When Mg2Zn8Se2TeS7 in Pm, No. 6 is calculated with PBEsol+D3(BJ), the hole eff. mass (directional harmonic avg.) is 0.367 m_0.
We ran DFT (LDA) on a sheet of Ga4Se3S in C2/m (2 layers) and found that its hole eff. mass (directional harmonic avg.) is 2.330 m_0.
We ran DFT-PBEsol on Ca2ZrPbO6 in R3, No. 146 (remark: doubtful) and found that its hole eff. mass (directional harmonic avg.) is 2.314 m_0.
When a nanosheet of GeI2 (germanium(II) iodide) in P63mc, No. 186 (4 layers) is calculated with r2SCAN+rVV10, the hole eff. mass (directional harmonic avg.) is 1.288 m_0.
When BeZn2S3 in Imm2, No. 44 is calculated with DFT-PBEsol, the hole eff. mass (directional harmonic avg.) is 0.454 m_0, the G_H is 42.54 GPa, the VRH Young's modulus is 109.2 GPa, the ν_VRH is 0.284 and the longitudinal wave speed c_L in a polycrystal is 6.125 km s⁻¹.
We ran DFT-r2SCAN on CuNi3V4O14 in P1, No. 1 (remark: doubtful) and found that its hole eff. mass (directional harmonic avg.) is 3.938 m_0.
When ScInTe3 in Cmc21, No. 36 is calculated with rVV10, the hole eff. mass (directional harmonic avg.) is 0.345 m_0, the G_H is 12.92 GPa, the VRH Young's modulus is 33.40 GPa and the ν_VRH is 0.292.
When NaAcPb2Se2S2 in Imm2, No. 44 is calculated with TASK, the hole eff. mass (directional harmonic avg.) is 0.333 m_0.